(10-13) MoBeN2 surface (space group P63mc, hexagonal) by r2SCAN (remark: may be polar) => surface energy γ 2.78 J/m²
C15 ZrZn2 (space group Fd-3m), (111) surface by r2SCAN => surface energy γ 1.69 J/m²
(12-32) Re5W3Zr4 surface (space group R-3m, rhombohedral) by r2SCAN => surface energy γ 3.14 J/m²
(114) CsCd2F5·2H2O surface (space group Immm, orthorhombic) by r²SCAN+rVV10 (remark: perhaps lowered by a distortion) => surface energy γ 0.49 J/m²
LBO (LiB3O5) (space group Pna21, orthorhombic), (110)-oriented surface by r2SCAN => surface energy γ 0.79 J/m²
(010) VCuTl2Se4 surface (space group C2, monoclinic) by r²SCAN+rVV10 => surface energy γ 0.22 J/m²
(10-1) Li2Sr4O10 surface (space group P21/c, monoclinic) by r2SCAN => surface energy γ 0.56 J/m²
(201) Na3AsSe3 surface (space group P213, cubic) by r²SCAN+rVV10 => surface energy γ 0.42 J/m²
(010) InZnY3CaSe8 surface (space group Pmn21, orthorhombic) by r²SCAN+rVV10 => surface energy γ 0.63 J/m²
Li2PoO4 (space group P4122), (100) surface by r2SCAN => surface energy γ 0.47 J/m²
(02-21) AlCoFe3Si3 surface (space group R3, rhombohedral) by r2SCAN => surface energy γ 2.22 J/m²
ZrCuSiAs-type LaZnAsO (space group P4/nmm), (102) surface by r2SCAN => surface energy γ 0.67 J/m²